Calculated properties

Formula	Space group	Functional	Remark	Result
HfZr5N5	C2/m	DFT (r2SCAN)	-	elastic constant (C11) 398 GPa; elastic constant (C12) 160 GPa; elastic constant (C13) 135 GPa; elastic constant (C22) 398 GPa; elastic constant (C23) 160 GPa; elastic constant (C33) 394 GPa
Sr5YIn6	Immm	DFT (r2SCAN)	-	elastic constant (C44) 32.1 GPa; elastic constant (C55) 7.6 GPa; elastic constant (C66) 26.1 GPa
ordered Ba0.5Sr0.5F2	R-3m	DFT (r2SCAN)	-	elastic constant (C11) 102 GPa; elastic constant (C12) 48.7 GPa; elastic constant (C13) 48.2 GPa; elastic constant (C33) 107 GPa; elastic constant (C44) 30.6 GPa; elastic constant (C14) 0.9 GPa
Ba2AlGe	P2_1/m	DFT (r2SCAN)	-	elastic constant (C46) 6.4 GPa
Pd9Pt2Zn	P4/mmm	DFT (r2SCAN)	-	elastic constant (C11) 236 GPa; elastic constant (C12) 173 GPa; elastic constant (C13) 169 GPa; elastic constant (C33) 235 GPa; elastic constant (C44) 76.7 GPa; elastic constant (C66) 86.9 GPa
Cu(NH3)5F2·NH3	P2_1	r2SCAN+rVV10	-	elastic constant (C11) 33.8 GPa; elastic constant (C12) 23.1 GPa; elastic constant (C13) 16.3 GPa; elastic constant (C22) 35.1 GPa; elastic constant (C23) 20.0 GPa; elastic constant (C33) 37.5 GPa
LaCdPO	R-3m	DFT (r2SCAN)	-	elastic constant (C11) 150 GPa; elastic constant (C12) 58.8 GPa; elastic constant (C13) 52.0 GPa; elastic constant (C33) 143 GPa; elastic constant (C44) 46.3 GPa; elastic constant (C14) -1.0 GPa
ScGe	Cmcm	DFT (r2SCAN)	-	elastic constant (C44) 36.7 GPa; elastic constant (C55) 105 GPa; elastic constant (C66) 58.3 GPa
LaCoP	P6_3/mmc	DFT (r2SCAN)	-	elastic constant (C11) 179 GPa; elastic constant (C12) 96.3 GPa; elastic constant (C13) 67.5 GPa; elastic constant (C33) 158 GPa; elastic constant (C44) 47.8 GPa
MgHfRuIr	F-43m	DFT (r2SCAN)	-	elastic constant (C11) 304 GPa; elastic constant (C12) 128 GPa; elastic constant (C44) 88.3 GPa
Ca2NiPt2	Immm	DFT (r2SCAN)	-	elastic constant (C44) 26.9 GPa; elastic constant (C55) 21.5 GPa; elastic constant (C66) 55.7 GPa
Ta4NiAs	I422	DFT (r2SCAN)	-	elastic constant (C11) 390 GPa; elastic constant (C12) 163 GPa; elastic constant (C13) 144 GPa; elastic constant (C33) 401 GPa; elastic constant (C44) 144 GPa; elastic constant (C66) 134 GPa
BaSr2PtO6	P2_1/c	DFT (r2SCAN)	-	elastic constant (C46) -6.4 GPa
Na3Al(PO4)2	C2/m	DFT (r2SCAN)	-	elastic constant (C11) 188 GPa; elastic constant (C12) 55.2 GPa; elastic constant (C13) 51.0 GPa; elastic constant (C22) 249 GPa; elastic constant (C23) 38.3 GPa; elastic constant (C33) 153 GPa
Ag9Si2O8(NO3)	P1	DFT (r2SCAN)	-	elastic constant (C44) 14.1 GPa; elastic constant (C55) 12.3 GPa; elastic constant (C66) 21.0 GPa; elastic constant (C14) 8.9 GPa; elastic constant (C15) 0.2 GPa; elastic constant (C16) -9.3 GPa
K2CdZr(C2O4)4·8H2O	I-4	r2SCAN+rVV10	-	elastic constant (C16) -3.4 GPa
La4In2O	I4/mmm	DFT (r2SCAN)	-	elastic constant (C11) 109 GPa; elastic constant (C12) 38.8 GPa; elastic constant (C13) 35.8 GPa; elastic constant (C33) 75.5 GPa; elastic constant (C44) 18.9 GPa; elastic constant (C66) 39.3 GPa
C22H32N2O5	P1	r2SCAN+rVV10	-	elastic constant (C24) 1.2 GPa; elastic constant (C25) 0.1 GPa; elastic constant (C26) -2.2 GPa; elastic constant (C34) 1.5 GPa; elastic constant (C35) -0.9 GPa; elastic constant (C36) -0.1 GPa
BaMnCr2O8	P-3m1	r2SCAN+U	-	elastic constant (C11) 108 GPa; elastic constant (C12) 54.9 GPa; elastic constant (C13) 40.0 GPa; elastic constant (C33) 82.0 GPa; elastic constant (C44) 24.6 GPa; elastic constant (C14) 10.0 GPa
Sc3Ir4Zn	R-3m	DFT (r2SCAN)	-	elastic constant (C11) 301 GPa; elastic constant (C12) 135 GPa; elastic constant (C13) 125 GPa; elastic constant (C33) 309 GPa; elastic constant (C44) 70.3 GPa; elastic constant (C14) -13.3 GPa
VNiRuRh	Pmmm	DFT (r2SCAN)	-	elastic constant (C11) 367 GPa; elastic constant (C12) 237 GPa; elastic constant (C13) 214 GPa; elastic constant (C22) 411 GPa; elastic constant (C23) 177 GPa; elastic constant (C33) 428 GPa
Ta5Mn24	I-43m	DFT (r2SCAN)	-	elastic constant (C11) 217 GPa; elastic constant (C12) 16.3 GPa; elastic constant (C44) 60.5 GPa
Mg4Rh2Bi5	P2/m	DFT (r2SCAN)	-	elastic constant (C46) 3.3 GPa
In6Ga2Sn	C2/m	DFT (r2SCAN)	elastically unstable	elastic constant (C46) 3.6 GPa